Simulation summary

At the r2SCAN+rVV10 level, Bi2Sb2Te3Se3 [R3m] (at 300 K) shows a frequency ω at which the normalized cumulative κ$_L$ of 100 nm grains reaches 50% of 30 1/cm and a frequency ω at which the normalized cumulative κ$_L$ of 100 nm grains reaches 90% of 107 1/cm.
According to r2SCAN+rVV10, Bi$_2$Te$_3$ [R3m] (at 600 K) has a median group velocity of heat-carrying phonons along the direction of highest thermal conductivity of 1.1 km/s and a median lifetime of heat-carrying phonons along the direction of highest thermal conductivity of 15 ps.